DFT results

crystal & symmetry & system & method & remark & result \\
\hline
Pd-Ga-Al compound PdGaAl & I4mm & Zn$_{Ga}$, on 1 of 9 sublattice sites & PET-MAD-S 1.6 (machine-learned potential) & - & ΔE$_{sub}$ -0.33 eV \\
Zr-Al compound Zr$_4$Al & I4/m & (110) slab, 5.0 Å thin film & r²SCAN & - & mean nearest-neighbour distance 2.869 Å; slab thickness between the outermost nuclei 3.397 Å; minimum atomic pair distance r$_{min}$ 2.861 Å \\
YPd$_2$Si (yttrium palladium silicide) & P6$_3$/mmc & (10$\bar{1}$0) slab, 11.0 Å thin film & r2SCAN+rVV10 & - & specific surface energy 1.97 J m-2 \\
Cu-Sn compound CuSn$_4$ & P4/nbm & (101) slab, 8.6 Å thin film & HSE06 & doubtful & DOS within ~0.2 eV of E$_F$ 0.308 states/eV per atom \\
Sr-Ag-Cu compound SrAgCu$_2$ & R3m & (11$\bar{2}$0) slab, 4.3 Å thin film & LDA & doubtful & work function 3.58 eV \\
Ti-W-Mo-Al compound TiW$_2$MoAl$_{12}$ & Pmm2 & V$_{W}^{0}$ (site 2 of 2), 32-atom simulation cell, with respect to the elemental phases & PET-OMat-S (machine-learned potential) & - & E$_f$ 0.84 eV \\
Sr-Ca-Zn-Ga compound SrCa$_2$Zn$_2$Ga$_2$ & R$\bar{3}$m & (11$\bar{2}$0) slab, 4.5 Å thin film & HSE06 & doubtful: it includes the strain energy of another functional's geometry & specific surface energy 0.69 J m-2 \\
Hf-Co-Au compound Hf$_2$Co$_2$Au & P4/mbm & (100) slab, 10.4 Å thin film & r²SCAN & - & specific surface energy 2.15 J m-2 \\
MgCd$_2$Hg$_2$Se$_5$ (magnesium cadmium mercury selenide) & I$\bar{4}$m2 & (100) slab, 8.6 Å thin film & WC & - & specific surface energy 0.33 J m-2 \\
ZrNb$_2$N$_3$ (zirconium niobium nitride) & P$\bar{6}$m2 & S$_{N}$ (site 1 of 3), on 1 of 24 sublattice sites & LDA & doubtful: it includes the strain energy of another functional's geometry & ΔE$_{sub}$ 3.31 eV \\
NaLaTiO4 & P4/nmm & (100) surface, 3.7 Å film & r²SCAN & - & ionization potential (IP) 5.90 eV \\
Li-Al-Cu compound LiAl$_3$Cu$_{12}$ & Im$\bar{3}$m & - & SevenNet-l3i5 (machine-learned potential) & - & bulk modulus K 128 GPa \\
Pb$_2$SnSe$_2$Te & P$\bar{3}$m1 & Cl$_{Te}$, on 1 of 4 sublattice sites & PBEsol & - & ΔE$_{sub}$ -0.65 eV \\
Co13Ni3 & Amm2 & neutral Ni vacancy (next to 9 Co and 3 Ni), 32-atom cell, Ni-rich & SevenNet-0 (machine-learned potential) & - & E$_f$ 1.07 eV \\
Sc5CuZn4 & P4/mmm & - & r2SCAN+D3(BJ)-ATM & doubtful: it includes the strain energy of another functional's geometry & ΔE$_f$ -0.40 eV/atom \\
BeZnSn$_2$As$_4$ (beryllium zinc tin arsenide) & I$\bar{4}$ & (100) slab, 14.3 Å thin film & LDA & - & CBM depth below vacuum 4.08 eV \\